DFT results

LaPdAl (P-6m2); DFT (LDA); density of states within about 0.2 eV of the Fermi level 0.870 states/eV per atom; mean Fermi velocity 4.127 10⁵ m/s
La3LuNi4Sn2 (Amm2); DFT-r2SCAN; density of states within about 0.2 eV of the Fermi level 0.646 states/eV per atom
δ′-dititanium nitride (I4_1/amd); DFT-r2SCAN; lattice constant a 4.135 Å; lattice constant c 8.863 Å; density 4.811 g/cm³; mean distance to the nearest neighbour 2.052 Å; vs observed: a = 4.226, c = 8.452 Å (tetragonal ordered, annealed at 800 K); Ti2N (P42/mnm): density 4.91 g/cm³ (X-ray density)
wurtzite lithium bromide, at a pressure of 3 GPa; WC; electron effective mass 0.39 electron masses